Simulation summary

* Pt₂Se in P4/nmm: r²SCAN+rVV10 density 14.67 g/cm³, energy above competing phases 277 meV/atom, cohesive energy 4.98 eV/atom, states at Fermi level 1.06 per eV per atom
* orthorhombic-II O₂Zr: DFT-r2SCAN density 6.74 g/cm³, energy above competing phases 89 meV/atom, cohesive energy 7.44 eV/atom; vs measured: O2Zr (phase not stated): density = 5.73 g/cm³ (free from Hf), cohesive energy = 7.6 eV per atom
* La3NbS5 in Pnma: r²SCAN+rVV10 density 5.61 g/cm³, cohesive energy 6.01 eV/atom, states at Fermi level 0.463 per eV per atom
* Cu₂S in Cmc2₁: DFT-r2SCAN density 5.48 g/cm³, energy above competing phases 58 meV/atom, cohesive energy 3.75 eV/atom; vs measured: Cu2S (chalcocite, monoclinic, P21/c): density = 5.7 g/cm³; Cu2S (phase not stated): cohesive energy = 3.55 eV per atom (heats of formation)
* CrF₈Ti in P1̄: r²SCAN+U density 2.95 g/cm³, energy above competing phases 2 meV/atom
* LaCuS2 in P3m1: DFT-r2SCAN density 4.86 g/cm³, energy above competing phases 134 meV/atom, cohesive energy 5.01 eV/atom; vs measured: LaCuS2 (monoclinic, P21/c): density = 5.3 g/cm³ (single crystal, X-ray density)
* Al2S3 in I-42d: DFT-r2SCAN density 1.05 g/cm³, cohesive energy 4.37 eV/atom; vs measured: Al2S3 (P61): cohesive energy = 4.59 eV per atom (heats of formation); Al2S3 (wurtzite, P63mc): density = 2.55 g/cm³
* CSbTi₃ in Pnma: r²SCAN+rVV10 density 6.13 g/cm³, cohesive energy 5.85 eV/atom, states at Fermi level 0.447 per eV per atom
* Ca3Mn4Bi4Te in R-3m: r²SCAN+rVV10 density 6.35 g/cm³, energy above competing phases 10 meV/atom, cohesive energy 3.42 eV/atom
* Ba₂CuInS₄ in P2₁/c: DFT-r2SCAN density 4.68 g/cm³, energy above competing phases 46 meV/atom, cohesive energy 4.28 eV/atom
* Zr3Nb2Sn2As in P4/mmm: DFT-r2SCAN density 7.56 g/cm³, energy above competing phases 73 meV/atom, cohesive energy 5.57 eV/atom, states at Fermi level 0.44 per eV per atom
* H₆SrTi₂ in Cm: DFT-r2SCAN density 3.45 g/cm³, energy above competing phases 56 meV/atom, cohesive energy 3.32 eV/atom, states at Fermi level 0.22 per eV per atom
* B₄Ca₃ in Pmc2₁, treated as non-magnetic: DFT-r2SCAN density 2.05 g/cm³, cohesive energy 4.68 eV/atom, states at Fermi level 0.45 per eV per atom
* Mo₂N₄Zn₃ in P3m1: DFT-r2SCAN density 7.47 g/cm³, energy above competing phases 27 meV/atom, cohesive energy 4.23 eV/atom, states at Fermi level 0.10 per eV per atom
* Li2TiF6 in P-31c: DFT-r2SCAN density 1.66 g/cm³, energy above competing phases 92 meV/atom, cohesive energy 4.87 eV/atom
* MgSb₃ in Im3̄, treated as non-magnetic: r²SCAN+rVV10 density 5.14 g/cm³, cohesive energy 2.62 eV/atom, states at Fermi level 0.473 per eV per atom
* Cu₅Pt₆Ti in Cmmm: DFT-r2SCAN density 15.49 g/cm³, energy above competing phases -2 meV/atom, cohesive energy 5.28 eV/atom, states at Fermi level 0.38 per eV per atom
* Fe₄N₃ in P4̄3m: DFT-r2SCAN density 5.81 g/cm³, cohesive energy 4.65 eV/atom, states at Fermi level 0.835 per eV per atom
* MnO₆Ti₂ in I4₁md: r²SCAN+U density 4.52 g/cm³, energy above competing phases 18 meV/atom
* B₂Fe₃Mn in Fdd2: DFT-r2SCAN density 7.22 g/cm³, energy above competing phases 50 meV/atom, cohesive energy 5.16 eV/atom, states at Fermi level 0.53 per eV per atom
* HfMnZn2 in P3m1: DFT-r2SCAN density 9.59 g/cm³, energy above competing phases 3 meV/atom, cohesive energy 3.36 eV/atom, states at Fermi level 0.46 per eV per atom
* CrNb₅O₆ in P4/mmm: DFT-r2SCAN density 6.98 g/cm³, cohesive energy 6.53 eV/atom, states at Fermi level 0.299 per eV per atom
* Ge3MoN4 in C2: DFT-r2SCAN density 5.68 g/cm³, energy above competing phases 35 meV/atom, cohesive energy 4.78 eV/atom, states at Fermi level 0.05 per eV per atom
* Mg2MnRuN4 in P2/m: DFT-r2SCAN density 5.70 g/cm³, energy above competing phases 67 meV/atom, cohesive energy 4.57 eV/atom, states at Fermi level 0.18 per eV per atom